NH₃ on ethylbenzene-modified Mo(321) (1.2 ethylbenzene molecules nm⁻²), 1.67 nm² cell, PhEt: ethylbenzene; optB88-vdW//rev-vdW-DF2 (remark: the same calculation in rev-vdW-DF2 missed its lab check on clean surfaces; the clean surface's cell may differ in width); adsorption energy difference from the bare surface (positive if weaker) 0.16 eV
NH₂ adsorbed on Rh(211) precovered with hexafluoroacetylacetonate at 1.7 per nm², 1.78 nm² cell, hfac: hexafluoroacetylacetonate; rev-vdW-DF2 (remark: this method missed its lab check on clean surfaces; the layer has a lower arrangement that the search missed; the search may have missed a lower arrangement of the layer; the clean surface's cell may differ in width); adsorption energy difference from the bare surface (positive if weaker) -0.09 eV